Calculated properties

Within HSE06 with spin-orbit coupling where it matters, at 300 K, AgZnInTe₃ (I-42d) (carriers: electrons) is found to have a conduction-band DOS effective mass from HSE06 of 0.09 m_0. FeBrCl (Cmc2₁) (carriers: electrons) was studied in HSE06 with spin-orbit coupling where it matters, at 300 K (remark: without spin-orbit coupling), where its conduction-band DOS effective mass from HSE06 equals 2.89 m_0. LT-TiPtGe was studied in HSE06 with spin-orbit coupling where it matters, at 300 K, where its conduction-band DOS effective mass from HSE06 equals 3.03 m_0. Zn₂GaO₂N (Cmc2₁) was studied in HSE06 with spin-orbit coupling where it matters, at 300 K, where its conduction-band DOS effective mass from HSE06 equals 0.23 m_0.